Relaxed structures from a DFT study of an uncharged 180° domain wall in an SnS-type monolayer of PbSnTe2 (Sn and Te above, Pb and Te below); two walls per 10 cells

They can include metastable forms, forms that only their symmetry keeps from distorting, and reference structures, such as a clean host or a free molecule. Many lattices were held, and may come from another functional.

A free-standing sheet (6 Pb, 6 Sn and 12 Te atoms), relaxed in r2SCAN+rVV10:
24
Lattice="4.6128 0 0 0 27.3499 0 0 0 18" pbc="T T F"
Te 0.138 0 7.426
Te 0.138 4.558 7.426
Te 0.138 9.117 7.426
Te 0.138 13.675 7.426
Te 0.138 18.233 7.426
Te 0.138 22.792 7.426
Pb 2.525 2.279 7.6
Pb 2.525 6.837 7.6
Pb 2.525 11.396 7.6
Pb 2.525 15.954 7.6
Pb 2.525 20.512 7.6
Pb 2.525 25.071 7.6
Sn 0.314 0 10.343
Sn 0.314 4.558 10.343
Sn 0.314 9.117 10.343
Sn 0.314 13.675 10.343
Sn 0.314 18.233 10.343
Sn 0.314 22.792 10.343
Te 2.404 2.279 10.574
Te 2.404 6.837 10.574
Te 2.404 11.396 10.574
Te 2.404 15.954 10.574
Te 2.404 20.512 10.574
Te 2.404 25.071 10.574

A free-standing sheet (6 Pb, 6 Sn and 12 Te atoms), relaxed in r2SCAN+rVV10:
24
Lattice="4.6128 0 0 0 27.3499 0 0 0 18" pbc="T T F"
Te 0.191 0 7.423
Te 0.193 4.558 7.423
Te 0.193 9.117 7.422
Te 0.193 13.675 7.423
Te 0.191 18.233 7.423
Te 0.191 22.792 7.422
Pb 2.499 2.279 7.607
Pb 2.498 6.838 7.606
Pb 2.498 11.396 7.606
Pb 2.499 15.954 7.607
Pb 2.499 20.513 7.606
Pb 2.499 25.071 7.606
Sn 0.189 0 10.337
Sn 0.196 4.558 10.337
Sn 0.196 9.117 10.337
Sn 0.196 13.675 10.337
Sn 0.189 18.233 10.337
Sn 0.189 22.792 10.337
Te 2.499 2.279 10.577
Te 2.499 6.837 10.577
Te 2.499 11.396 10.577
Te 2.499 15.954 10.577
Te 2.498 20.512 10.577
Te 2.498 25.071 10.577

A free-standing sheet (10 Pb, 10 Sn and 20 Te atoms), relaxed in r2SCAN+rVV10:
40
Lattice="4.6128 0 0 0 45.5832 0 0 0 18" pbc="T T F"
Te 0.138 0 7.426
Te 0.138 4.558 7.426
Te 0.138 9.117 7.426
Te 0.138 13.675 7.426
Te 0.138 18.233 7.426
Te 0.138 22.792 7.426
Te 0.138 27.35 7.426
Te 0.138 31.908 7.426
Te 0.138 36.467 7.426
Te 0.138 41.025 7.426
Pb 2.526 2.279 7.6
Pb 2.526 6.837 7.6
Pb 2.526 11.396 7.6
Pb 2.526 15.954 7.6
Pb 2.526 20.512 7.6
Pb 2.526 25.071 7.6
Pb 2.526 29.629 7.6
Pb 2.526 34.187 7.6
Pb 2.526 38.746 7.6
Pb 2.526 43.304 7.6
Sn 0.314 0 10.343
Sn 0.314 4.558 10.343
Sn 0.314 9.117 10.343
Sn 0.314 13.675 10.343
Sn 0.314 18.233 10.343
Sn 0.314 22.792 10.343
Sn 0.314 27.35 10.343
Sn 0.314 31.908 10.343
Sn 0.314 36.467 10.343
Sn 0.314 41.025 10.343
Te 2.404 2.279 10.573
Te 2.404 6.837 10.573
Te 2.404 11.396 10.573
Te 2.404 15.954 10.573
Te 2.404 20.512 10.573
Te 2.404 25.071 10.573
Te 2.404 29.629 10.573
Te 2.404 34.187 10.573
Te 2.404 38.746 10.573
Te 2.404 43.304 10.573

A free-standing sheet (10 Pb, 10 Sn and 20 Te atoms), relaxed in r2SCAN+rVV10:
40
Lattice="4.6128 0 0 0 45.5832 0 0 0 18" pbc="T T F"
Te 0.182 0 7.418
Te 0.202 4.559 7.418
Te 0.218 9.117 7.424
Te 0.224 13.675 7.428
Te 0.218 18.233 7.424
Te 0.202 22.791 7.418
Te 0.182 27.35 7.418
Te 0.167 31.909 7.424
Te 0.161 36.467 7.428
Te 0.167 41.024 7.424
Pb 2.499 2.279 7.603
Pb 2.535 6.837 7.605
Pb 2.555 11.396 7.608
Pb 2.555 15.954 7.608
Pb 2.535 20.513 7.605
Pb 2.499 25.071 7.603
Pb 2.462 29.629 7.605
Pb 2.443 34.187 7.608
Pb 2.443 38.746 7.608
Pb 2.462 43.304 7.605
Sn 0.142 0.002 10.334
Sn 0.242 4.557 10.334
Sn 0.318 9.114 10.34
Sn 0.347 13.675 10.343
Sn 0.318 18.236 10.34
Sn 0.242 22.793 10.334
Sn 0.142 27.348 10.334
Sn 0.066 31.906 10.34
Sn 0.038 36.467 10.343
Sn 0.066 41.028 10.34
Te 2.499 2.279 10.573
Te 2.496 6.831 10.575
Te 2.497 11.392 10.58
Te 2.497 15.958 10.58
Te 2.496 20.519 10.575
Te 2.499 25.071 10.573
Te 2.501 29.622 10.575
Te 2.5 34.183 10.58
Te 2.5 38.75 10.58
Te 2.501 43.311 10.575
